Calculations on Cu₂GaAlO₄ in P3̄m1 with PBE yield a CBM effective mass of 0.55 m0.
With rev-vdW-DF2, we obtain for a 2D sheet of beta-V₂O₅ (1 layer) a CBM effective mass of 0.68 m0.
Calculations on In₃GaAlPAs₄ in Cm with PBEsol (remark: doubtful: the gap is so narrow that the bands may be inverted) yield a CBM effective mass of 0.02 m0.
Calculations on ordered Mo₀.₇₅W₀.₂₅Se₃ in P4 with GFN1-xTB (tight binding) yield a CBM effective mass of 1.32 m0.
Calculations on ordered Al₁.₅In₀.₅O₃ in Pc with PBEsol yield a CBM effective mass of 0.34 m0.
With PBE, we obtain for AgIO₃ in P6₃ a CBM effective mass of 1.19 m0.
Calculations on MgCd₂ZnTe₄ in I4̄ with LDA yield a CBM effective mass of 0.09 m0.
Calculations on a 2D sheet of ordered In₀.₅Ga₀.₅S in R3m (2 layers) with revPBE+D3(BJ) yield a CBM effective mass of 0.22 m0.
Calculations on a sheet of ScCl3 in R-3 (4 layers) with PBE+D3(BJ) yield a CBM effective mass of 2.25 m0.
Calculations on a 2D sheet of ordered W₀.₅Mo₀.₅O₃ in Pm (1 layer) with PBE yield a CBM effective mass of 0.53 m0.
Calculations on Ga₆TeSe₃S₂ in Cm with r²SCAN+rVV10 (remark: doubtful) yield a CBM effective mass of 0.34 m0.
With WC, we obtain for LiAgTaNbO6 in R3 a CBM effective mass of 1.33 m0.
Calculations on CsSrBrCl₂ in P4mm with LAK yield a CBM effective mass of 0.42 m0.
With PBE+D3(BJ), we obtain for a 2D sheet of ordered Hf₀.₅Zr₀.₅S₂ in C2/m (2 layers) (remark: doubtful) a CBM effective mass of 0.49 m0.
Calculations on NaLiTaNbO₆ in R3 with PW91 yield a CBM effective mass of 1.18 m0.
Calculations on Y₉ScIn₂N₁₂ in C2/m with PBE (remark: doubtful) yield a CBM effective mass of 0.30 m0.